DFT results

Compound, Symmetry, Functional, Result, experimental value
orthorhombic Pd₃Pb₂S₂, "C222, #21", r2SCAN meta-GGA, D_calc 9.05 g/cm3; E_coh 3.87 eV atom⁻¹; N(EF) 0.286 per eV per atom, "Pd3Pb2S2 (laflammeite, monoclinic): density 9.41 g/cm³ (natural mineral, calculated from X-ray cell)"
CaLaF5, I41md, r2SCAN meta-GGA, D_calc 5.01 g/cm3; decomposition energy ΔEd (compound minus competing phases) 79 meV atom⁻¹; E_coh 5.80 eV atom⁻¹, -